First-principles data

DD-PBE0 on HSE06 geometries gives Mg on Al's site next to interstitial H in θ-Al2O3 [C2/m] (charge +1, spin 1/2, on the Al site with 6 O at a mean 1.93 Å, about C1 symmetry) (remark: HSE06, which gave the structure, may spread the hole too far) a N↑ − N↓ summed over all Al atoms of -0.01 electrons, a N↑ − N↓ summed over all H atoms of 0.00 electrons, a N↑ − N↓ summed over all Mg atoms of 0.00 electrons and a N↑ − N↓ summed over all O atoms of 1.02 electrons.
r2SCAN on HSE06 geometries gives yttrium replacing aluminum paired with lithium replacing aluminum (YAl–LiAl) in 2H-aluminum nitride (q = -1, S = 1/2, approximate Cs symmetry) a N↑ − N↓ summed over all Al atoms of 0.01 electrons, a N↑ − N↓ summed over all Li atoms of 0.01 electrons, a N↑ − N↓ summed over all N atoms of 0.96 electrons and a N↑ − N↓ summed over all Y atoms of 0.02 electrons.